Calculated properties

At the r2SCAN level, interstitial H atom in the vicinity of the a-ZrO2/a-Al2O3 interface (1.4 Å into the amorphous Al2O3 from interface 2, bonded to 1 O at charge +1, bonded to 1 Zr at charge -1) (remark: one site in one model; one charge is only metastable; includes a wider rearrangement of the stack; the H stays a proton, with its electrons on the stack's own atoms; its depth differs with its charge; the same calculation in HSE06 missed its lab check) shows a (+1/0) charge transition level above the VBM of amorphous ZrO2 of 4.09 eV.